Calculated properties

| Crystal | Symmetry | Theory | Elastic Debye temperature [K] |
|---|---|---|---|
| Si4GeSn3 | P2 | GFN1-xTB (tight binding) | 255.3 |
| CdHgSe2 | R3m | DFT-r2SCAN | 158.9 |
| InGaSb2 | R-3m | DFT-PBEsol | 172.1 |
| wurtzite SiGe | P63mc | DFT-PBEsol | 449.0 |